LDA predicts that an isolated sheet of monoclinic PdSnSe4 (No. 12) (1-layer-thick film) has an electron affinity of 5.3 eV.

HISS predicts that a sheet of orthorhombic SiP2 (Pnma) (2 layers) has an electron affinity of 3.9 eV.

HISS+SOC predicts that an isolated sheet of monoclinic WMoS2Se2 (No. 10) (thickness of 3 layers) (remark: doubtful) has an electron affinity of 4.4 eV.

HSE06+D3 predicts that an isolated sheet of monoclinic In2Te5 (No. 12) (thickness of 2 layers) has an electron affinity of 3.8 eV.

r²SCAN+D3(BJ) gives an isolated sheet of monoclinic CdSn2I6 (No. 12) (thickness of 2 layers) an electron affinity of 3.7 eV.

HSE06 gives an isolated sheet of monoclinic HPbOI (No. 12) (thickness of 3 layers) an electron affinity of 3.4 eV.

r2SCAN gives the (110) surface of orthorhombic InGa2Sb3 (No. 36) (4.3-Å-thick slab) an electron affinity of 3.7 eV.

r²SCAN+D3(BJ)-ATM gives the (100) surface of orthorhombic BiPO4 (No. 63) (7.0-Å-thick slab) an electron affinity of 1.9 eV.